| Compound | Symmetry | Case | Theory | net magnetization [μB/atom] |
|---|---|---|---|---|
| MgAg2MnO4 | P2/m | -2.25% biaxial strain in the (001) plane | r²SCAN | 0.4 |